Task: estimate the ωB97M-V/C-PCM//B3LYP-D4 result for the aqueous cleavage of the Si-O bond of SiH2(OSiH3)-OSiH3 (a cluster model of hydrogen silsesquioxane) by water (helped by H3PO4) (3 further explicit waters, etchant at 1 mol/L, associative path) (remark: this method missed its lab check; in ωB97M-V/SMD it lies below a neighboring minimum, so is no barrier from that side).
Answer: free energy of the second transition state (Si–O bond breaking and hydrogen transfer) with respect to the isolated reactants at 25 °C 72.2 kJ mol⁻¹